Formula, Method, Net magnetic moment [μB per atom]
tetragonal rutile VO2, PBEsol, 0.33